Simulation summary

When the band of the bend of OH bonded to two Al (the 2nd highest in wavenumber of 4 such; 2 modes per cell) at the reacting site before the step O-H* + SiMe3Cl → O-SiMe3* + HCl on (0001)-oriented α-Al2O3 with a hydroxylated surface (15.3 bridging OH sites/nm²) (1.4 nm² cell) is calculated with r²SCAN+rVV10 (remark: such values missed their lab check in r2SCAN+rVV10), the intensity-weighted average harmonic wavenumber is 917 cm⁻¹ and the harmonic frequency of the deuterated isotopologue (D replacing H) is 694 cm⁻¹. We ran DFT-PBEsol on the band of the wag of SiH2 bonded to two O (mixed with the Si-O stretch of OH bonded to Si; one mode per cell) at the reacting site after the step O-SiH2I* + H2O → O-SiH2(OH)* + HI (earlier: SiH2I2 binds at O-H and loses I as HI) on hydroxylated α-cristobalite SiO2(101) (single silanols, 4.9 OH/nm²) (1.6 nm² cell) (remark: such values missed their lab check in r2SCAN+rVV10; the product may have lower forms) and found that its harm. freq. is 893 cm⁻¹. When a gain peak (mostly the symmetric C-H stretch of CH3 bonded to N) in the infrared difference spectrum (after less before, reacting groups only, field normal to the surface, 20 cm-1 line width) of the step Si-H* + HfCp(NMe2)3 → Si-Hf(C5H5)(NMe2)2* + HNMe2 on Si(100)-(2×1) with the dangling bond of each dimer atom saturated by H (1.2 nm² cell) is calculated with r²SCAN+rVV10 (remark: the product may have lower forms), the harm. freq. is 2944 cm⁻¹. We ran r²SCAN+rVV10 on the band of the rock of CH2 bonded to C and N (mixed with the rock of CH3 bonded to C; the lower in wavenumber of 2 such; 2 modes per cell) at the reacting site after the step Ge-H* + Hf(NEtMe)4 → Ge-Hf(NEtMe)3* + HNEtMe on Ge(100)-(2×1) with the dangling bond of each dimer atom saturated by H (1.3 nm² cell) (remark: the product may have lower forms) and found that its intensity-weighted average harmonic wavenumber is 807 cm⁻¹ and its harmonic frequency of the deuterated isotopologue (D replacing H) is 593 cm⁻¹. We ran rev-vdW-DF2 on the band of the symmetric N-H stretch of weakly hydrogen-bonded NH2 bonded to Si (one mode per cell) at the reacting site after the step N-H* + SiH3(NiPr2) → N-SiH3* + HNiPr2 on (0001) face of beta-Si3N4 carrying 6.0 NH2 sites and 6.0 NH sites per nm² (1.5 nm² cell) (remark: such values missed their lab check in r2SCAN+rVV10; the product may have lower forms) and found that its harm. freq. is 3393 cm⁻¹. We ran r²SCAN+rVV10 on a gain peak (mostly the C-H stretch of CH bonded to two C; the higher in wavenumber of 2 such) in the infrared difference spectrum (after less before, reacting groups only, field normal to the surface, 20 cm-1 line width) of the step OH* + aniline → NHPh* + H2O on OH-covered monoclinic HfO2(-111) (2.3 terminal OH nm⁻², 2.3 bridging OH nm⁻²) (1.3 nm² cell) (remark: such values missed their lab check in r2SCAN+rVV10; the product may have lower forms) and found that its harm. freq. is 3182 cm⁻¹. When the band of the Ga-O stretch of OH bonded to Ga (mixed with the antisymmetric Ga-O stretch of OH bonded to two Ga; the 2nd highest in wavenumber of 3 such; 2 modes per cell) on hydroxylated β-Ga2O3(010), with 5.8 terminal OH and 5.8 bridging OH per nm² (1.4 nm² cell) is calculated with rev-vdW-DF2 (remark: such values missed their lab check in r2SCAN+rVV10; less sure, as it couples to atoms that were held), the intensity-weighted average harmonic wavenumber is 516 cm⁻¹. When Al on Ti's site next to interstitial H in anatase TiO2 (I41/amd) (charge 0, C1 symmetry, local vibrational mode: the 2nd highest of 2, a bend or wag of H across its bond to O) is calculated with PBEsol at r²SCAN's lattice, the harm. freq. is 912 cm⁻¹.